Simulation summary

Compound  System  Functional  Remark  Zr 3d5/2 core-electron binding energy (CEBE) from the adsorbate-free substrate's vacuum level on a scale anchored to one measured line [eV]
surface-hydroxylated m-ZrO₂(1̄11) (4.5 OH_br/nm²)  surface Zr atom (bonded to 6 O, and to O of the adsorbate; 1.3 Å below the adsorbate-free surface's top heavy atom) beside the adsorbed product of the step O-HfCl3* + H2O → O-HfCl2(OH)* + HCl (earlier: HfCl4 binds at O-H and loses Cl as HCl), adsorbate coverage of 0.75 per nm²  PBEsol ΔSCF on r2SCAN+rVV10 geometries  its lab check passed, but had no case like this; its calibration, in a metal, may not carry over; the product may have lower forms; less sure for a transition metal in a compound  185.86